Computed values

We ran r2SCAN+SOC on rhombohedral Y₄Rh₂Au(101̄1) surface (space group R3̄m) (8.2 Å thick film) (remark: doubtful: it includes the strain energy of another functional's geometry) and found that its E_surf is 1.08 J/m².
When tetragonal Nb₂MoZn (space group P4/mmm) is calculated with PET-OMat-S (machine-learned potential), the formation energy is -0.05 eV atom⁻¹.
We ran PBEsol on monoclinic Ti₃Cu₂Al₄ (space group C2/m) and found that its lowest zone-center optical phonon frequency (negative if imaginary) is 104.8 1/cm.
We ran r2SCAN on double perovskite Ca₂FeOsO₆(010) surface (5.5 Å thick film) and found that its E_surf is 1.40 J/m².